* Pd$_{2}$Al$_{3}$ intermetallic [P$\bar{3}$m1]: PBEsol + non-self-consistent spin-orbit coupling on rescaled r²SCAN geometries (remark: not checked against measurements) bulk ballistic conductance per unit area along [1$\bar{1}$00] at 300 K 0.567 ×10¹⁵ S/m²
* the transition state of the gas-phase protolysis WCl5 + CH3C(O)OH → W(CH3C(O)O)Cl4 + HCl, doublet path: ωB97X-D3(BJ) magnitude of ν$_{imag}$ 143 1/cm, overall charge on the first reactant's atoms by Hirshfeld (stockholder) partitioning -0.07 e, summed atomic spin populations Σρ_spin of the reactant 1 fragment 1.01